Calculated properties

## orthorhombic Zn3SeS2 (Fdd2)
AMSET without the carriers' screening of phonons (r2SCAN's bands fitted to HSE06's, with spin-orbit coupling) results
mobility of electrons at 600 K by AMSET: 99 cm²/(V s)
peak power factor with electrons at 600 K by AMSET: 4.0 μW/(cm K²)
Seebeck coefficient with 10¹⁹ electrons per cm³ at 600 K by AMSET: -180 μV/K
peak figure of merit with electrons at 600 K for an assumed lattice: 0.20
mobility of electrons at 600 K by AMSET along the second-best axis: 97 cm²/(V s)
rate at which polar phonons scatter electrons in the pure crystal at 600 K: 87.2 per ps

## rhombohedral HgInAsSe (R3m), temperature: 300
HSE06 results
lattice thermal conductivity along c at 300 K by the Boltzmann equation in HSE06: 1.67 W/(m K)